Computed values

Compound  Space group  System  Functional  Remark  Result
gas-phase reaction Al(CH3CH(CH3)O)(N(CH3)2)2 → Al(CH3CH(CH3)O)(N(CH3)2) + N(CH3)2  -  -  PBE0-D3(BJ)  not checked against measurements  Δ_rH(298 K) 359.0 kJ/mol; ΔS at 298 K and 1 bar 197 J/(mol K)
aqueous conversion of [Ba(C2H4NO2)(H2O)8]⁺ (distorted tricapped trigonal prismatic, singlet, ligand bound by 1 carboxyl O) to [Ba(C2H4NO2)(H2O)9]⁺ (bicapped square antiprismatic, singlet, ligand bound by 1 carboxyl O)  -  balanced by liquid water; ligand, in any protonation state: glycinate  LC-ωPBE-D3(BJ)/SMD//B3LYP-D4 with no outer waters  not checked against measurements  standard Gibbs energy difference (products − reactants) at 25 °C 33.4 kJ/mol
gaseous SeH(NCO)  -  name: hydrido(isocyanato)selenium  ωB97X-D3(BJ)  -  ZPVE 0.572 eV; lowest vibrational frequency in the harmonic approximation 74 cm^-1; highest harmonic vibrational frequency 2494 cm^-1
interstitial H in non-crystalline In-Zn oxide of metal ratio In:Zn = 1:5  -  -  HSE06 hybrid DFT  a learned potential made the glass; not checked against measurements; the RPA puts such levels lower in energy  SD over samples of ε(+1/-1) (most stable site for each charge, hydride only at q = -1) 0.19 eV
Ir(111)-(2×2)-O (θ = 1/4, fcc sites)  -  surface Ir atom (bonded to H and 9 Ir; 1.2 Å below the adsorbate-free surface's top heavy atom) beside reacted HCHO (split into CHO (on Ir and O) and H (on Ir)), surface concentration Γ = 0.98 nm⁻²  RPBE ΔSCF on r2SCAN+rVV10 geometries  other products may be lower  Ir 4f7/2 core-level binding energy (CLBE, Fermi-level reference, aligned to one measured peak) 60.68 eV; XPS chemical shift of Ir 4f7/2 from the substrate component -0.13 eV
Mg₂Cu intermetallic  No. 70  top surface (100), transport along [010], monocrystalline, completely diffuse boundary scattering, a shortest and c longest lattice parameter  r2SCAN + a Boltzmann size-effect model  not checked against measurements; its bulk resistivity comes from a calculation that missed its lab check  electrical resistivity as a 5 nm thin film at 295 K 21.8 μΩ cm; electrical resistivity as a 10 nm thin film at 295 K 14.6 μΩ cm; electrical resistivity as a 20 nm thin film at 295 K 10.6 μΩ cm
amorphous phase of In-Ga-Zn-O with 4:2:3 cation stoichiometry  -  Zn atom (bonded to 3 O; to 4 O without the defect; 1.73 Å from the defect) at an O vacancy holding one H (charge -1; as H on metal; the missing O was bonded to 2 In and 2 Ga; nearest metals In at 1.5 Å, Zn at 1.7 Å, In at 2.3 Å, Ga at 2.8 Å and Ga at 3.7 Å)  HSE06 on r2SCAN geometries  such values missed their lab check; a learned potential made the glass; metals trap two of the electrons, and in HSE06 such forms are almost never as stable as charge +1; the sign means little, as η is near 1  ⁶⁷Zn C_Q 20.8 MHz
one Li atom on free-standing monolayer 1T-TiS2 with two S vacancies, one in each face and as close as they can be  -  where it lands, in a periodic sheet of 46 atoms  r2SCAN+rVV10  -  WF, atom side 4.92 eV